{"compound": "the gas-phase ligand exchange Al(CH3)2Cl + SiCl4 → Al(CH3)Cl2 + SiCl3CH3", "method": "transition-state theory with Eckart tunneling on PW6B95-D3(BJ)//ωB97X-D3(BJ)", "remark": "not checked against measurements", "log₁₀[k_∞(100 °C)/(cm³ molec⁻¹ s⁻¹)]": -27.2, "log₁₀[k_∞(200 °C)/(cm³ molec⁻¹ s⁻¹)]": -24.7, "log₁₀[k_∞(300 °C)/(cm³ molec⁻¹ s⁻¹)]": -23.1, "log₁₀[k_∞(400 °C)/(cm³ molec⁻¹ s⁻¹)]": -21.9}